First-principles data

LAK on r²SCAN geometries run on amorphous indium zinc oxide with an atomic In:Zn ratio of 1:2, Zn atom (bonded to 4 O; 3.60 Å from the defect) at interstitial H (charge -1; as H on metal; nearest metals Zn at 1.8 Å, In at 2.0 Å, In at 2.1 Å, Zn at 2.9 Å and Zn at 2.9 Å) (remark: such values missed their lab check; a learned potential made the glass; usually not the lowest form at this charge; includes a lasting rearrangement of the glass) finished: quadrupole coupling C_Q of ⁶⁷Zn = 28.6 MHz
r²SCAN on HSE06 geometries run on rutile TiO2 (P42/mnm), Mg on Ti's site next to interstitial H, charge 0, spin 1/2, about C1 symmetry, nucleus: H with 1 O at 0.98 Å and 1 Ti at 2.37 Å, part of the defect, 3.3 Å from the atom with the most spin (remark: this charge is never the stable one) finished: isotropic ¹H hyperfine coupling a = 0.17 MHz, axial ¹H hyperfine coupling b (A∥ = a + 2b) = 1.71 MHz, net spin on the atom (in its Voronoi cell) = 0.000 electrons
r²SCAN on HSE06 geometries run on monoclinic HfO2 (P21/c), S on O's site next to a vacancy of O, charge -1, spin 1/2, on the O site with 3 Hf at a mean 2.08 Å and the O site with 3 Hf at a mean 2.08 Å, about C1 symmetry, nucleus: Hf with 7 O at 2.07 to 2.26 Å, 3.09 Å from the atom with the most spin (remark: this charge is never the stable one) finished: net spin on the atom (in its Voronoi cell) = 0.171 electrons
DFT (PBEsol) run on hydroxylated α-Al2O3(0001), with 15.3 bridging OH per nm², band of the symmetric Hf-O stretch of O bonded to two Al and Hf (mixed with the Al-O stretch of O bonded to two Al and Hf; skeletal bend at Al bonded to six O; one mode per cell) at the reacting site after the step O-H* + O-Hf(OH)3* → (O)2Hf(OH)2* + H2O (earlier: HfCl4 binds at O-H and loses Cl as HCl, then H2O replaces the grafted group's Cl with OH, releasing HCl (three times)), 1.4 nm² cell (remark: not checked against measurements; the product may have lower forms) finished: infrared intensity (per cell, field normal to the surface) = 31 km/mol